## Ir₂Ni (space group Immm)
r2SCAN meta-GGA results
shear modulus: 170 GPa
E-modulus: 435 GPa

## Pd₅Se (space group C2/m)
r2SCAN meta-GGA results
shear modulus: 37 GPa
E-modulus: 102 GPa